{"formula": "Y-Nb co-doped m-HfO2 (P21/c), 6.25 cat% Y and 6.25 cat% Nb", "case": "epitaxial constraint: polar phase (001), biaxial strain 0%, orientation of lowest energy for this phase, 1 SQS, Hf28Y2Nb2O64", "xc": "LDA", "remark": "not checked against measurements", "shortest lattice parameter of the pseudocubic cell [Å]": 4.989, "intermediate pseudocubic lattice constant [Å]": 5.189, "longest cell edge in the pseudocubic setting [Å]": 5.210}
{"formula": "antipolar orthorhombic (Pbca) ZrO2 with Al on 6.25% of the cation sites and compensating vacancies on 1.56% of the O sites", "case": "clamped to the polar phase's (111) plane at +2% biaxial strain, in its own lowest orientation, one quasi-random Zr30Al2O63 cell", "xc": "PBEsol", "remark": "not checked against measurements", "shortest lattice parameter of the pseudocubic cell [Å]": 5.077, "intermediate pseudocubic lattice constant [Å]": 5.095, "longest cell edge in the pseudocubic setting [Å]": 5.268}
{"formula": "antipolar orthorhombic (Pbca) Hf0.5Zr0.5O2 doped with 6.25 cat.% Sc, charge-compensated by oxygen vacancies on 1.56% of the O sites", "case": "epitaxial constraint: polar phase (111), biaxial strain +3%, orientation of lowest energy for this phase, 1 SQS, Hf15Zr15Sc2O63", "xc": "r²SCAN+rVV10", "remark": "not checked against measurements", "shortest lattice parameter of the pseudocubic cell [Å]": 5.086, "intermediate pseudocubic lattice constant [Å]": 5.141, "longest cell edge in the pseudocubic setting [Å]": 5.288}
{"formula": "Si-doped t-Hf0.5Zr0.5O2 (P42/nmc, 6.25% Si on cation sites)", "case": "epitaxial constraint: polar phase (111), biaxial strain +3%, orientation of lowest energy for this phase, 1 SQS, Hf15Zr15Si2O64", "xc": "r²SCAN+rVV10", "remark": "not checked against measurements; the tetragonal cell is distorted, and is tetragonal only on average", "shortest lattice parameter of the pseudocubic cell [Å]": 5.068, "intermediate pseudocubic lattice constant [Å]": 5.157, "longest cell edge in the pseudocubic setting [Å]": 5.236}
{"formula": "m-phase ZrO2 (P21/c) with a cerium content of 12.5% of all cations", "case": "σ = 0, single SQS configuration, Zr28Ce4O64", "xc": "r²SCAN+rVV10", "shortest lattice parameter of the pseudocubic cell [Å]": 5.206, "intermediate pseudocubic lattice constant [Å]": 5.225, "longest cell edge in the pseudocubic setting [Å]": 5.391}
{"formula": "tetragonal (P42/nmc) Hf0.5Zr0.5O2 with Ti on 3.12% of the cation sites", "case": "stress-free, one quasi-random Zr16Hf15TiO64 cell", "xc": "PBEsol", "remark": "not checked against measurements", "shortest lattice parameter of the pseudocubic cell [Å]": 5.052, "intermediate pseudocubic lattice constant [Å]": 5.054, "longest cell edge in the pseudocubic setting [Å]": 5.172}
{"formula": "P42/nmc HfO2 containing 6.25 cation% Sc, compensating O vacancies on 1.56% and further uncompensated O vacancies on 3.12% of the O sites", "case": "σ = 0, single SQS configuration, Hf30Sc2O61", "xc": "r2SCAN", "remark": "not checked against measurements; the tetragonal cell is distorted, and is tetragonal only on average", "shortest lattice parameter of the pseudocubic cell [Å]": 5.054, "intermediate pseudocubic lattice constant [Å]": 5.092, "longest cell edge in the pseudocubic setting [Å]": 5.157}
{"formula": "antipolar orthorhombic (Pbca) HfO2", "case": "clamped to the polar phase's (011) plane at -2% biaxial strain, in its own lowest orientation", "xc": "r²SCAN+rVV10", "remark": "not checked against measurements", "shortest lattice parameter of the pseudocubic cell [Å]": 4.995, "intermediate pseudocubic lattice constant [Å]": 5.037, "longest cell edge in the pseudocubic setting [Å]": 5.126}
{"formula": "antipolar orthorhombic (Pbca) Hf0.5Zr0.5O2 doped with 6.25 cat.% Ga, charge-compensated by oxygen vacancies on 1.56% of the O sites", "case": "epitaxial constraint: polar phase (001), biaxial strain +2%, orientation of lowest energy for this phase, 1 SQS, Hf15Zr15Ga2O63", "xc": "r2SCAN", "remark": "not checked against measurements", "shortest lattice parameter of the pseudocubic cell [Å]": 4.938, "intermediate pseudocubic lattice constant [Å]": 5.139, "longest cell edge in the pseudocubic setting [Å]": 5.369}
{"formula": "Ge-doped polar orthorhombic ZrO2 (Pca2₁) with Ge on 6.25% of cation sites", "case": "epitaxial constraint: polar phase (001), biaxial strain -2%, orientation of lowest energy for this phase, 1 SQS, Zr30Ge2O64", "xc": "r2SCAN", "remark": "not checked against measurements", "shortest lattice parameter of the pseudocubic cell [Å]": 4.952, "intermediate pseudocubic lattice constant [Å]": 5.212, "longest cell edge in the pseudocubic setting [Å]": 5.328}
{"formula": "P42/nmc-phase ZrO2 with 6.25% Gd and 3.12% Si cation substitution, compensated by vacancies on 1.56% of the O sites", "case": "σ = 0, single SQS configuration, Zr29Gd2SiO63", "xc": "r²SCAN+rVV10", "remark": "not checked against measurements", "shortest lattice parameter of the pseudocubic cell [Å]": 5.104, "intermediate pseudocubic lattice constant [Å]": 5.104, "longest cell edge in the pseudocubic setting [Å]": 5.172}
{"formula": "polar orthorhombic (Pca21) ZrO2 with Si on 6.25% of the cation sites", "case": "clamped to the polar phase's (001) plane at +1% biaxial strain, in its own lowest orientation, one quasi-random Zr30Si2O64 cell", "xc": "r²SCAN+rVV10", "remark": "not checked against measurements; the best-oriented polar phase is strongly distorted", "shortest lattice parameter of the pseudocubic cell [Å]": 5.020, "intermediate pseudocubic lattice constant [Å]": 5.099, "longest cell edge in the pseudocubic setting [Å]": 5.359}
{"formula": "In/Nb-codoped ZrO2 in the antipolar Pbca phase, 3.12 cation% In and 3.12 cation% Nb", "case": "σ = 0, single SQS configuration, Zr30InNbO64", "xc": "PBEsol", "remark": "not checked against measurements", "shortest lattice parameter of the pseudocubic cell [Å]": 5.019, "intermediate pseudocubic lattice constant [Å]": 5.071, "longest cell edge in the pseudocubic setting [Å]": 5.246}
{"formula": "tetragonal (P42/nmc) ZrO2 with Ca on 3.12% of the cation sites and compensating vacancies on 1.56% of the O sites", "case": "clamped to the polar phase's (111) plane at 0% biaxial strain, in its own lowest orientation, one quasi-random Zr31CaO63 cell", "xc": "r2SCAN", "remark": "not checked against measurements", "shortest lattice parameter of the pseudocubic cell [Å]": 5.106, "intermediate pseudocubic lattice constant [Å]": 5.107, "longest cell edge in the pseudocubic setting [Å]": 5.223}
{"formula": "tetragonal (P42/nmc) ZrO2 with Gd on 3.12% of the cation sites, Sc on 3.12% of the cation sites and compensating vacancies on 1.56% of the O sites", "case": "stress-free, one quasi-random Zr30GdScO63 cell", "xc": "LDA", "remark": "not checked against measurements", "shortest lattice parameter of the pseudocubic cell [Å]": 5.040, "intermediate pseudocubic lattice constant [Å]": 5.040, "longest cell edge in the pseudocubic setting [Å]": 5.101}
{"formula": "monoclinic (P21/c) ZrO2 with Ge on 12.5% of the cation sites, with the dopants filling adjacent cation planes in turn, normal to the polar phase's a axis", "case": "stress-free, Zr28Ge4O64 cell", "xc": "HSE06", "remark": "not checked against measurements", "shortest lattice parameter of the pseudocubic cell [Å]": 5.103, "intermediate pseudocubic lattice constant [Å]": 5.128, "longest cell edge in the pseudocubic setting [Å]": 5.321}
{"formula": "P42/nmc-phase Hf0.5Zr0.5O2 whose cation sites are 3.12% Ca and whose O sites are 1.56% vacant, the vacancies compensating the dopant", "case": "epitaxial constraint: polar phase (001), biaxial strain -2%, orientation of lowest energy for this phase, 1 SQS, Zr16Hf15CaO63", "xc": "r2SCAN", "remark": "not checked against measurements", "shortest lattice parameter of the pseudocubic cell [Å]": 4.954, "intermediate pseudocubic lattice constant [Å]": 5.164, "longest cell edge in the pseudocubic setting [Å]": 5.226}
{"formula": "antipolar orthorhombic (Pbca) Hf0.5Zr0.5O2 doped with 3.12 cat.% Cd, charge-compensated by oxygen vacancies on 1.56% of the O sites", "case": "σ = 0, single SQS configuration, Zr16Hf15CdO63", "xc": "LDA", "remark": "not checked against measurements", "shortest lattice parameter of the pseudocubic cell [Å]": 4.968, "intermediate pseudocubic lattice constant [Å]": 5.036, "longest cell edge in the pseudocubic setting [Å]": 5.197}
{"formula": "monoclinic (P21/c) Hf0.5Zr0.5O2 with W on 6.25% of the cation sites and compensating vacancies on 3.12% of the cation sites", "case": "stress-free, one quasi-random Zr15Hf14W2O64 cell", "xc": "HSE06", "remark": "not checked against measurements", "shortest lattice parameter of the pseudocubic cell [Å]": 5.133, "intermediate pseudocubic lattice constant [Å]": 5.160, "longest cell edge in the pseudocubic setting [Å]": 5.316}
{"formula": "monoclinic (P21/c) HfO2 with Al on 6.25% of the cation sites and Ta on 6.25% of the cation sites", "case": "clamped to the polar phase's (001) plane at -2% biaxial strain, in its own lowest orientation, one quasi-random Hf28Al2Ta2O64 cell", "xc": "r²SCAN+rVV10", "remark": "not checked against measurements", "shortest lattice parameter of the pseudocubic cell [Å]": 4.880, "intermediate pseudocubic lattice constant [Å]": 5.129, "longest cell edge in the pseudocubic setting [Å]": 5.308}
{"formula": "m-phase Hf0.5Zr0.5O2 (P21/c) with a titanium content of 6.25% of all cations", "case": "epitaxial constraint: polar phase (111), biaxial strain +2%, orientation of lowest energy for this phase, 1 SQS, Hf15Zr15Ti2O64", "xc": "PBEsol", "remark": "not checked against measurements", "shortest lattice parameter of the pseudocubic cell [Å]": 4.926, "intermediate pseudocubic lattice constant [Å]": 5.095, "longest cell edge in the pseudocubic setting [Å]": 5.299}
{"formula": "P42/nmc-phase HfO2 with 6.25% Al and 6.25% Sc cation substitution, compensated by vacancies on 3.12% of the O sites", "case": "σ = 0, single SQS configuration, Hf28Al2Sc2O62", "xc": "PBEsol", "remark": "not checked against measurements; the tetragonal cell is distorted, and is tetragonal only on average", "shortest lattice parameter of the pseudocubic cell [Å]": 5.042, "intermediate pseudocubic lattice constant [Å]": 5.060, "longest cell edge in the pseudocubic setting [Å]": 5.125}
{"formula": "Si-doped t-ZrO2 (P42/nmc, 12.5% cation substitution, dopants clustered on adjacent sites)", "case": "variable-cell relaxation to zero stress, Zr28Si4O64 supercell", "xc": "PBEsol", "remark": "not checked against measurements; the tetragonal cell is distorted, and is tetragonal only on average", "shortest lattice parameter of the pseudocubic cell [Å]": 5.034, "intermediate pseudocubic lattice constant [Å]": 5.055, "longest cell edge in the pseudocubic setting [Å]": 5.155}
{"formula": "polar orthorhombic (Pca21) Hf0.5Zr0.5O2 with Ce on 6.25% of the cation sites", "case": "clamped to the polar phase's (001) plane at -3% biaxial strain, in its own lowest orientation, one quasi-random Hf15Zr15Ce2O64 cell", "xc": "r²SCAN+rVV10", "remark": "not checked against measurements", "shortest lattice parameter of the pseudocubic cell [Å]": 4.915, "intermediate pseudocubic lattice constant [Å]": 5.112, "longest cell edge in the pseudocubic setting [Å]": 5.329}